Computed values

Compound, Space group, Case, Functional, Remark, Result
Mo₂O₃, -, "(101̄1) thin film, thickness ~10 Å, S replacing the outermost O atoms", GGA-PBEsol, -, density of states within about 0.2 eV of the Fermi level 0.354 states/eV per atom
Hf₂Se₆Ta, R3̄, "two-dimensional crystal, 2L", vdW-DF-C09, -, density of states within about 0.2 eV of the Fermi level 0.431 states/eV per atom
CaFe₂PSi(100) slab, I4mm, 5.8 Å thick film, WC, -, density of states within about 0.2 eV of the Fermi level 0.685 states/eV per atom; spin polarisation near the Fermi level -38.37 %; largest spin moment on one atom 1.700 μB
LiCaSn, P-6m2, "(11-20) surface, 7.3 Å film", HSE, -, density of states within about 0.2 eV of the Fermi level 0.152 states/eV per atom
NbTa₁₀(001) slab, C2/m, 14.2 Å thick film, SG4, -, density of states within about 0.2 eV of the Fermi level 1.188 states/eV per atom
In₆LaNi₄(001) slab, I4̄2m, 14.2 Å thick film, HSE, -, density of states within about 0.2 eV of the Fermi level 0.537 states/eV per atom
Pd₇Ti₃(100) slab, C2/m, 20.6 Å thick film, r²SCAN, "doubtful: the average over energy may be far from the value at the Fermi level itself, and can even change the other way", density of states within about 0.2 eV of the Fermi level 0.702 states/eV per atom
BNi₂Rh₄Ti₂(101) slab, I4/mmm, 4.4 Å thick film, HSE, -, density of states within about 0.2 eV of the Fermi level 0.776 states/eV per atom
CaAu2Al, Pnma, "(100) surface, 3.7 Å film", vdW-DF2, doubtful, density of states within about 0.2 eV of the Fermi level 0.545 states/eV per atom
InTi, Pmma, -, LDA, -, density of states within about 0.2 eV of the Fermi level 1.162 states/eV per atom
Zr4SnC2Se, P-6m2, "(11-20) surface, 5.1 Å film", HSE, -, density of states within about 0.2 eV of the Fermi level 0.392 states/eV per atom
Sr2Ir, Fm-3m, "(110) surface, 12.6 Å film", rev-vdW-DF2, -, density of states within about 0.2 eV of the Fermi level 0.916 states/eV per atom
NiPt₅, -, "(010) thin film, thickness ~12 Å, Ir replacing the outermost Pt atoms", optB86b-vdW, -, density of states within about 0.2 eV of the Fermi level 1.570 states/eV per atom
BaIr, P63/mmc, -, HSE, -, density of states within about 0.2 eV of the Fermi level 1.092 states/eV per atom
CMn₂Sc₂Si₂, I4/mmm, -, GGA-PBEsol, -, density of states within about 0.2 eV of the Fermi level 0.775 states/eV per atom; spin polarisation near the Fermi level 0.95 %; shear modulus (Hill average) 102.5 GPa; Young's modulus (Hill average) 252.9 GPa; elastic constant C11 358.7 GPa; elastic constant C12 100.1 GPa
NbSeTi, P4/nmm, -, r2SCAN+rVV10, -, density of states within about 0.2 eV of the Fermi level 0.568 states/eV per atom